First-principles data

Formula; Case; Theory; Remark; Direct nonradiative multiphonon electron capture cross section at T = 300 K, initial charge state -1 [cm²]; Direct nonradiative multiphonon electron capture cross section at T = 150 K, initial charge state -1 [cm²]; Direct nonradiative multiphonon electron capture cross section at T = 450 K, initial charge state -1 [cm²]; Cn (300 K, direct multiphonon capture, defect charge q = -1 before capture) [cm³/s]; Local Arrhenius activation energy of the electron-capture cross-section σn at about 300 K, trap charge -1 before capture [eV]
monoclinic zirconium oxide; Pd at the Zr position (Pd_Zr), μ_tot(q = -1) = 1 μB, μ_tot(q = -2) = 0 μB, q = -2 in a metastable atomic configuration; HSE06 + one-dimensional multiphonon theory; "a lower electronic state was found; such values missed their lab check badly, and real capture can be far faster"; 1.2e-20; 1.1e-21; 6.1e-20; 7.8e-14; 0.10